First-principles data

PBEsol predicts that AlCr2As in P21 (-1.5% biaxial strain in the (100) plane) has a longest Al bond length in the first coordination shell of 2.985 Å and a lattice strain Δd/d0 of the (100) planes of 1.049 %.
r2SCAN gives AlMo in Cmmm (+4.5% uniaxial strain along [100]) a longest Al bond length in the first coordination shell of 3.427 Å and an average transverse strain of -1.660 %.
PBEsol gives Al4MoTi in Amm2 (+2% biaxial strain in the (010) plane) a longest Al bond length in the first coordination shell of 2.934 Å and a lattice strain Δd/d0 of the (010) planes of -2.101 %.
r2SCAN gives ScLuAl2O6 in P21/c (at 12 GPa) a longest Al bond length in the first coordination shell of 1.878 Å and a ΔV/V0 of -7.519 %.
PBEsol predicts that Ru2Ni2CuAl5 in P2/m (+2.4% uniaxial strain along [001]) has a longest Al bond length in the first coordination shell of 3.180 Å.
PBEsol predicts that GaAl2N3 in Cm (+1.5% biaxial strain in the (010) plane) has a longest Al bond length in the first coordination shell of 1.928 Å and a lattice strain Δd/d0 of the (010) planes of -0.873 %.
PBEsol gives Ni3Al4 in C2/m (-0.5% uniaxial strain along [010]) a longest Al bond length in the first coordination shell of 2.486 Å.
PBEsol predicts that Al2PAs in Pmn21 has a longest Al bond length in the first coordination shell of 2.453 Å.